Simulation summary

| compound | space group | case | functional | remark | result |
|---|---|---|---|---|---|
| Y2Sc2InN5 | R-3m | neutral Sc vacancy, 30-atom cell | DFT-r2SCAN | doubtful: the moment doesn't fit the electron count, so bands are partly filled on this k-mesh | total magnetic moment per cell 2.413 μ_B; maximum atom-resolved spin moment 0.296 μ_B |
| Ga2AlNP2 | Imm2 | - | HSE06@PBE | - | theoretical bandgap 1.16 eV |
| titanium niobium nitride Ti2NbN3 | Immm | (001) face, 9.1 Å film | DFT-r2SCAN | - | WF 3.36 eV |
| magnesium zinc sulfide Mg5ZnS6 | C2/m | - | DFT-PBEsol | - | theoretical largest energy gap near the Fermi level 1.808 eV; theoretical energy gap between occupied and unoccupied states 1.808 eV |
| delafossite PtCoO2 | - | (11-20) face, 8.4 Å film | PW91 | - | WF 4.54 eV |
| Ru3Pt5 intermetallic | C2/m | neutral Ru on the Pt site (next to 7 Pt and 5 Ru), 24-atom cell, Ru-rich | optB88-vdW | doubtful: it includes the strain energy of another functional's geometry | formation energy -0.17 eV |
| Sc3In2GaN6 | P3m1 | - | DFT-PBEsol | - | atomic volume 14.0 Å^3/atom |
| Sc2AgGeN4 | P-6m2 | - | DFT-PBEsol | doubtful | DOS near EF (about ±0.4 eV) 0.222 states/eV per atom |
| vanadium tungsten silicide VWSi4 | C2/m | (100) face, 15.7 Å film | DFT-PBE | - | avg. NN distance rNN 2.547 Å; film thickness (nucleus to nucleus) 14.14 Å; separation of the closest pair of atoms 2.497 Å |
| NaCrSe2 | R-3m | (11-20) surface, 7.6 Å film | DFT-PBE | - | net magnetization 0.75 μ_B/atom |
| Zr2CN | P4/mmm | (110) face, 6.9 Å film | DFT (LDA) | - | theoretical bandgap 0.00 eV |
| tantalum oxide Ta2O5 | Pmmn | (010) face, 19.5 Å film | DFT-PBEsol | - | E_vac − E_VBM 5.64 eV |